Calculated properties

Compound; Symmetry; Theory; Calculated Eg (with SOC) [eV]
rhombohedral Li5Au5Ge2; R-3m, rhombohedral; r2SCAN meta-GGA; 0.00
monoclinic PtIr2Te6; C2/m, monoclinic; HSE06 hybrid DFT; 0.00